Within LAK on r2SCAN geometries, a Zn atom (neighbours O at 1.92, 1.95 and 2.33 Å; H at 1.65 Å; nearest metal Zn at 2.90 Å; 1.65 Å from the defect) at an O vacancy holding one H (charge 0; as H on metal; the missing O was bonded to 1 In, 1 Ga and 1 Zn; nearest metals Zn at 1.8 Å, Ga at 1.8 Å, In at 2.5 Å, Ga at 3.1 Å and Zn at 3.2 Å) in amorphous indium gallium zinc oxide with an atomic ratio of In:Ga:Zn = 1:3:2 (remark: a learned potential made the glass; this form is never the stable one in HSE06) is found to have a spin-up minus spin-down s-electron count in the atomic PAW sphere of -0.004 electrons, a p-projected spin density integrated over the atomic PAW sphere of 0.010 electrons and a d-orbital spin population in the atom's PAW sphere of 0.016 electrons.